DFT results

We ran r2SCAN+rVV10 on Sr2BeSb2 [Ibam] and found that its calculated E$_g$ is 0.6 eV. We ran HSE06 on Cs$_2$AlH$_5$ [#107] and found that its calculated E$_g$ is 2.9 eV.